HSE06@PBE gives ordered ZnS0.5Se0.5(11-20) surface (P3m1) (7.8 Å thin film) an electron affinity (EA) of 3.21 eV.
PET-MAD-S 1.6 (machine-learned potential) gives a neutral Sn antisite on the Si site (Sn_Si) (site 7 of 11) in SnSi11 (Cm) (supercell size: 36 atoms, chemical potential limit: Si-rich) a formation enthalpy of -1.51 eV.
GGA-PBE predicts that Mn2CaP2(11-20) surface (P-3m1) (7.5 Å thin film) (remark: doubtful: it includes the strain energy of another functional's geometry) has a surface formation energy of 1.28 J m-2.
LDA gives ordered Mg0.5Zn0.5S0.5Se0.5(11-20) surface (P3m1) (8.1 Å thin film) an electron affinity (EA) of 3.85 eV.
GGA-PBEsol gives wurtzite-derived magnesium germanium nitride(100) surface (13.7 Å thin film) a surface formation energy of 1.76 J m-2.
GGA-PBEsol gives a (110) slab of magnesium monoxide (MgO) (17.9 Å thin film) an ionization potential (IP) of 4.67 eV. Experimentally, MgO (Fm-3m) has an ionisation energy of 6.7 eV (MIES).
GGA-PBEsol gives an O dopant on a N site (O_N) (site 5 of 5) in ordered Sc0.2In0.6Al0.2N (R3m) (substitution level 1/15) an a-axis length of 3.430 Å, a c lattice constant of 42.24 Å, an average of the 4 shortest interatomic distances from the doping site of 2.168 Å and a volume change per atom of 0.925 %.
GGA-PBE predicts that a Cr dopant on a Mo site (Cr_Mo) in InMo3Se3 (P63/m) (substitution level 1/12) has an a-axis length of 9.092 Å, a c lattice constant of 4.488 Å, an average of the 10 shortest interatomic distances from the doping site of 2.628 Å and a volume change per atom of -0.949 %.
rSCAN gives the (001) surface of InCl (Cmcm) (6.7 Å film) (remark: doubtful: it includes the strain energy of another functional's geometry) a surface formation energy of 0.15 J m-2.
r²SCAN predicts that ordered PbGe0.5Si4.5C6 (P3m1) has a harmonic mean of the directional hole effective masses of 0.638 mₑ.
LDA gives monoclinic disilver carbonate(001) surface (4.9 Å thin film) an ionization potential (IP) of 6.01 eV.
GGA-PBEsol gives a neutral Al antisite on the Ga site (Al_Ga) in Al2Ga (C2/c) (36-atom supercell) a D(E) averaged from about 0.4 eV below to about 0.4 eV above E_F of 0.417 states/eV per atom.
GGA-PBEsol gives zinc telluride (ZnTe) (remark: doubtful) an average electronic part of the relative permittivity of 9.135. When it is measured, the electronic permittivity is 7.28 (300 K).
GGA-PBEsol predicts that the (110) surface of InPbTe2 (P4/mmm) (9.5 Å film) has a computed E_gap of 0.00 eV.
r²SCAN gives thortveitite-type dimanganese diphosphate (remark: not the ground state) a highest spin magnetic moment among all atomic sites of 4.197 μ_B.
GGA-PBE predicts that ordered Hg0.5Mg0.5Se0.5Te0.5(11-20) surface (R3m) (9.0 Å thin film) has a surface formation energy of 0.20 J m-2.
PBE0@PBE gives the neutral Li interstitial (Li_i) in Na3SbO3 (I-43m) (28-atom supercell) a computed largest energy gap near the Fermi level of 2.998 eV, a computed ε(lowest unoccupied) − ε(highest occupied) of 1.160 eV, a net μ_spin per cell of 1 μ_B and a highest spin magnetic moment among all atomic sites of 0.026 μ_B.
r²SCAN gives an atomically thin sheet of ordered Cd0.5Zn0.5Cl2 (C2/m) (2L) an ionization potential (IP) of 8.21 eV.
r²SCAN gives As substituting for Si (next to 1 Ni, 5 Pt and 2 Si) in NiPt3Si4 (Pm) (25% As) an a-axis length of 5.619 Å, a lattice parameter b of 3.573 Å, a c lattice constant of 5.948 Å, an average of the 8 shortest interatomic distances from the doping site of 2.655 Å and a volume change per atom of 4.248 %.
GGA-PBEsol gives NiPtFeMn (P4mm) a D(E) averaged from about 0.4 eV below to about 0.4 eV above E_F of 0.923 states/eV per atom, a spin polarisation of the electronic states near the Fermi level of -27.00 % and a highest spin magnetic moment among all atomic sites of 3.330 μ_B.
GGA-PBE gives Ga2Te2S (Cc) an electron effective mass m* of 0.18 mₑ.
HSE06 gives an atomically thin sheet of rhombohedral chromic bromide (1L nanosheet) a highest spin magnetic moment among all atomic sites of 3.102 μ_B.
GGA-PBEsol gives a sheet of Si5GeP6 an electron affinity (EA) of 3.89 eV.
LDA predicts that Sn3ZrSe7S (Cm) has a V/N of 24.2 Å³/atom.